[r2SCAN meta-GGA] La2RuRh3As4 [P-4m2], (001) surface, ending in As over RuRh: E_vac − E_F = 4.61 eV
[r2SCAN meta-GGA] tetragonal IrGa3(111) slab [P42/mnm], outermost layer a half layer of Ga, subsurface Ga: E_vac − E_F = 4.47 eV
[r2SCAN meta-GGA] tetragonal Ti8ON4(100) slab [P-4m2], outermost layer Ti4ON2, subsurface Ti4N2: E_vac − E_F = 2.88 eV
[r2SCAN meta-GGA] tetragonal Fe5Ga2Si(001) slab [I4/mmm], outermost layer Ga, subsurface 2 Fe: E_vac − E_F = 4.19 eV
[r2SCAN meta-GGA] Hf2GaSb3 [P-4m2], (100) surface, ending in half a plane of HfGaSb over HfSb2: E_vac − E_F = 4.48 eV
[r2SCAN meta-GGA] hexagonal MoSi2(10-11) slab, outermost layer Si, subsurface MoSi: E_vac − E_F = 4.72 eV [observed: MoSi2 (I4/mmm): work function = 4.73 eV]
[r2SCAN meta-GGA] HfZr2Si2 [P4/mbm], (201) surface, ending in Si over Zr: E_vac − E_F = 4.08 eV
[r2SCAN meta-GGA] tetragonal ThNi2Si2(001) slab [I4/mmm], outermost layer a half layer of Th, subsurface Si: E_vac − E_F = 2.58 eV
[r2SCAN meta-GGA] YV2Al20 [Fd-3m], (110) surface, ending in 4.5 Al (out of 5 Al) over 2 Al: E_vac − E_F = 4.12 eV
[r2SCAN meta-GGA] hexagonal Sc6FeAs2(0001) slab [P-62m], outermost layer Sc3Fe, subsurface Sc3As2: E_vac − E_F = 3.51 eV
[r2SCAN meta-GGA] rhombohedral Hf8C4N(0001) slab [R-3m], outermost layer a half layer of N, subsurface 4 Hf: E_vac − E_F = 4.62 eV
[r2SCAN meta-GGA] Cr5B3 [I4/mcm], (001) surface, ending in B over 2 Cr: E_vac − E_F = 5.38 eV [observed: Cr5B3 (I4/mcm): work function = 2.74 eV (298 K)]
[r2SCAN meta-GGA] rhombohedral Cr5Al8(11-20) slab [R3m], outermost layer Al, subsurface Cr2Al3: E_vac − E_F = 4.37 eV
[r2SCAN meta-GGA] hexagonal CrN(10-11) slab [P-6m2], outermost layer N, subsurface Cr: E_vac − E_F = 4.72 eV
[r2SCAN meta-GGA] beta-MoGe2(101) slab [I4/mmm], outermost layer Ge, subsurface Mo: E_vac − E_F = 4.94 eV
[r2SCAN meta-GGA] rhombohedral MgRhF6(0001) slab [R-3], outermost layer 3 F, subsurface Rh: E_vac − E_F = 8.90 eV
[r2SCAN meta-GGA] tetragonal Ca4YS5(101) slab [I4/mmm], outermost layer a half layer of Ca, subsurface S and Y: E_vac − E_F = 2.85 eV
[r2SCAN meta-GGA] cubic HoIn3(100) slab [Pm-3m], outermost layer HoIn, subsurface 2 In: E_vac − E_F = 3.48 eV
[r2SCAN meta-GGA] marcasite-type RuN2(010) slab, outermost layer N, subsurface Ru: E_vac − E_F = 4.20 eV
[r2SCAN meta-GGA] orthorhombic HfCoP(100) slab [Pnma], outermost layer P, subsurface Co: E_vac − E_F = 4.67 eV
[r2SCAN meta-GGA] GdPdSb [P63mc], (10-12) surface, ending in Pd over Sb: E_vac − E_F = 3.57 eV
[r2SCAN meta-GGA] MoSi2-type Hf2Cu [I4/mmm], (101) surface, ending in Hf over Hf: E_vac − E_F = 3.66 eV
[r2SCAN meta-GGA] monoclinic Ba2BiIr3O12(20-1) slab [C2/m], outermost layer Bi, subsurface Ba: E_vac − E_F = 3.80 eV
[r2SCAN meta-GGA] rhombohedral V3C2(0001) slab [R-3c], outermost layer C, subsurface 3 V: E_vac − E_F = 5.16 eV
[r2SCAN meta-GGA] tetragonal In3Sn(001) slab [P4/mmm], outermost layer 2 In, subsurface InSn: E_vac − E_F = 4.09 eV
[r2SCAN meta-GGA] monoclinic FeNi(001) slab [C2/m], outermost layer Ni, subsurface Fe: E_vac − E_F = 4.58 eV
[r2SCAN meta-GGA] Li2Sm2Ge3 [Cmcm], (100) surface, ending in Li2Sm2Ge3 over Li2Sm2Ge3: E_vac − E_F = 3.67 eV
[r2SCAN meta-GGA] tetragonal ordered Ta0.5Nb0.5SiAs(001) slab [P4mm], outermost layer As, subsurface Ta: E_vac − E_F = 5.21 eV
[r²SCAN+rVV10] Ge2Se3 [R-3m], (0001) surface, ending in Se over Ge: E_vac − E_F = 5.15 eV
[r2SCAN meta-GGA] ThPt2Ge2 [P4/nmm], (001) surface, ending in Ge over 2 Pt: E_vac − E_F = 4.50 eV
[r2SCAN meta-GGA] hexagonal Ca2PdGe3(10-10) slab [P6/mmm], outermost layer 2 Ca, subsurface PdGe: E_vac − E_F = 2.73 eV
[r2SCAN meta-GGA] Mo2GaC MAX phase(0001) slab [P63/mmc], outermost layer Ga, subsurface Mo: E_vac − E_F = 4.61 eV